{"compound": "otherwise clean AlN(10-10) surface", "system": "reaction H* + H* → H2(g) (recombinative desorption) at two top atoms that face each other across a trough (Al-H and N-H), 1.23 nm² slab cell", "method": "HSE06-D3(BJ)//r2SCAN+rVV10", "remark": "r2SCAN+rVV10 missed its lab check on barriers", "activation barrier [eV]": 1.18, "reverse barrier (from the adsorbed products) [eV]": 0.03, "overall barrier (largest rise from any state to a later one, desorption included) [eV]": 1.47}
{"compound": "Nb4N3", "space_group": "I4/mmm", "system": "Zn migration by the vacancy mechanism, on Nb's site, paired with a vacancy of Nb", "method": "PBEsol on r2SCAN geometries", "remark": "not checked against measurements", "solute-vacancy binding energy (positive if they attract) [eV]": 0.15}